| formula | symmetry | case | theory | DOS near E_F (about ±0.4 eV) [states/eV per atom] | spin polarization around the Fermi energy [%] | max. atomic spin moment m_s [Bohr magnetons] | energy difference ΔE with respect to the unstrained lattice [meV/atom] | mean in-plane normal stress in the tension-positive convention [GPa] |
|---|---|---|---|---|---|---|---|---|
| rhombohedral MoSn3S8 | R-3m | -2.4% (11-20) biaxial strain | DFT-PBE | 0.360 | 42.61 | 1.250 | 7.668 | -1.977 |